First-principles data

DFT (r2SCAN) gives Fe3Ni in Pm-3n an iron site moment of 2.88 Bohr magnetons and a nickel site moment of 0.87 Bohr magnetons.